First-principles data

Compound, Case, Theory, Remark, Result
O vacancy near the interface of Hf0.5Zr0.5O2/SiO2 on the Si(001) substrate, d = 0.1 Å into a-Hf0.5Zr0.5O2 from the first SiO2/Hf0.5Zr0.5O2 interface (interface 2), HISS, one site in one model; the defect moves or rebonds away from this site; includes a wider rearrangement of the stack; a lower state of another sort isn't counted; a lower structure may be missing; the same calculation in HSE06 missed its lab check, transition level above valence band of Si (+2/0) 1.02 eV
O vacancy near the interface of HfO2/SiO2 on Si(001) (model 2), "2.8 Å into amorphous SiO2 from interface 3 (second SiO2/HfO2 interface), site bonded to 2 Si", DFT (r2SCAN), one site in one model; one charge is only metastable; not converged with the cell's size; the same calculation in HSE06 missed its lab check, transition level above valence band of Si (+2/0) -0.95 eV
a Si vacancy near the interface of nitrided SiO2 on Si(110), "2.7 Å into the Si from interface 1, at a site bonded to 4 Si", TASK, one site in one model; one charge is only metastable; a nearby site is lower; a lower state of another sort isn't counted; includes a wider rearrangement of the stack; its rebonding leaves an atom further out short of a bond; not converged with the cell's size; the same calculation in HSE06 missed its lab check, transition level above valence band of Si (+2/+1) -0.38 eV
Si vacancy near the HfO2/Si(001) interface, "1.6 Å into the Si from interface 2, the lower (001) face of Si against HfO2, at a site bonded to 4 Si", TASK, one site in one model; includes a wider rearrangement of the stack; a charge may be bound only by the small cell; the same calculation in HSE06 missed its lab check, transition level above valence band of Si (-1/-2) 0.89 eV
interstitial Si near the interface of Si4O5N2 on Si(001), "1.6 Å into the Si from interface 1, bonded to 1 N + 1 O + 1 Si at charge +2, bonded to 2 Si at charge -1", DFT (r2SCAN), one site in one model; one charge is only metastable; the defect moves or rebonds away from this site; the same calculation in HSE06 missed its lab check, transition level above valence band of Si (+1/0) -0.99 eV
O interstitial near the Si(001) interface with Si2N2O, "0.3 Å on the Si side of interface 2, coordinated by 2 Si at charge 0 and by 2 Si at charge -2", TASK, one site in one model; one charge is only metastable; the defect moves or rebonds away from this site; the same calculation in HSE06 missed its lab check, transition level above valence band of Si (0/-2) 1.27 eV
H interstitial near the Si(111) interface with Si3N4, "d = 0.3 Å into Si from interface 1, N-bonded (1) for q = +1, Si-bonded (1) for q = -1", TASK, one site in one model; one charge is only metastable; the same calculation in HSE06 missed its lab check, transition level above valence band of Si (0/-1) 1.19 eV